- standard-density a-SiO₂ network prepared by the bond-switch technique, one CO molecule, at one cell's bottleneck, in a ring of 8 Si and 8 O atoms, centred 2.41 Å from the nearest atom of the undisturbed glass, closest contact C to O 2.49 Å: rev-vdW-DF2 on r2SCAN+rVV10 geometries (remark: not checked against measurements; the glass is a bond-switching model) permeation barrier (highest point on the lowest-barrier path through the glass, relative to the free gas) 0.76 eV, E_a for diffusion (highest transition state on the easiest route through the glass vs. the most stable site) 0.99 eV